{"formula": "ZnTa2N4", "sg": "Fd-3m", "case": "P substituting for N, 1 in 32", "xc": "RS-DDH", "computed largest gap near E_F [eV]": 1.052, "computed ε(lowest unoccupied) − ε(highest occupied) [eV]": 1.052}
{"formula": "Ba2SrCaTe4", "sg": "#10", "case": "Sb on the Te site (SbTe) (next to 3 Ba, 2 Ca and 1 Sr), 1/16 substitution", "xc": "PBEsol", "remark": "doubtful: the moment doesn't fit the electron count, so bands are partly filled on this k-mesh", "computed largest gap near E_F [eV]": 1.006, "computed ε(lowest unoccupied) − ε(highest occupied) [eV]": 0.000}
{"formula": "Pb7S3Se3Te", "sg": "Cm", "case": "neutral Te-on-Pb antisite (site 3 of 7), 42-atom cell", "xc": "HSE12+SOC", "computed largest gap near E_F [eV]": 0.489, "computed ε(lowest unoccupied) − ε(highest occupied) [eV]": 0.489}
{"formula": "Cd8SSeTe6", "sg": "R3m", "xc": "HSE06", "computed largest gap near E_F [eV]": 1.111, "computed ε(lowest unoccupied) − ε(highest occupied) [eV]": 1.111}
{"formula": "Pb2AlTaO6", "sg": "#148", "case": "neutral antisite Ta on the Pb sublattice (TaPb), 40-atom supercell", "xc": "DSH", "computed largest gap near E_F [eV]": 2.931, "computed ε(lowest unoccupied) − ε(highest occupied) [eV]": 0.945, "total spin magnetic moment of the cell [Bohr magnetons]": 3, "largest atomic spin magnetic moment [Bohr magnetons]": 1.075}
{"formula": "ZrS3", "sg": "P21/m", "case": "Zn substituting for Zr, 1 in 8", "xc": "HSE06", "computed largest gap near E_F [eV]": 1.148, "computed ε(lowest unoccupied) − ε(highest occupied) [eV]": 1.148, "measured": "undoped ZrS3 (ZrSe3 type, P21/m): optical gap 2.2 eV (optical absorption)"}
{"formula": "rock-salt burnt lime", "sg": "#225", "case": "Ru on the Ca site (RuCa), 1/16 substitution", "xc": "TASK", "computed largest gap near E_F [eV]": 2.293, "computed ε(lowest unoccupied) − ε(highest occupied) [eV]": 2.293, "measured": "undoped CaO (Fm-3m): band gap 6.9 eV (direct, optical)"}
{"formula": "beta-YPS", "case": "vanadium on the Si site, 1/6 substitution", "xc": "PBEsol", "remark": "doubtful", "computed largest gap near E_F [eV]": 3.280}
{"formula": "MgCd2HgTe4", "sg": "#38", "xc": "HISS+SOC", "computed largest gap near E_F [eV]": 1.178, "computed ε(lowest unoccupied) − ε(highest occupied) [eV]": 1.178}
{"formula": "K2CdAsH", "sg": "#11", "case": "neutral interstitial O atom (O_i), 30-atom supercell", "xc": "LDA", "computed largest gap near E_F [eV]": 0.953, "computed ε(lowest unoccupied) − ε(highest occupied) [eV]": 0.953}
{"formula": "K2HSBr", "sg": "P21/m", "case": "Ba substituting for K (7-fold site), 1 in 12", "xc": "DD-r²SCANH", "computed largest gap near E_F [eV]": 4.880, "total spin magnetic moment of the cell [Bohr magnetons]": 1, "largest atomic spin magnetic moment [Bohr magnetons]": 0.093}
{"formula": "MnCr2Se4", "sg": "#2", "case": "neutral antisite Cr on the Mn sublattice (CrMn), 28-atom supercell", "xc": "r²SCANh", "computed largest gap near E_F [eV]": 0.510, "computed ε(lowest unoccupied) − ε(highest occupied) [eV]": 0.510, "total spin magnetic moment of the cell [Bohr magnetons]": 1, "largest atomic spin magnetic moment [Bohr magnetons]": 4.362}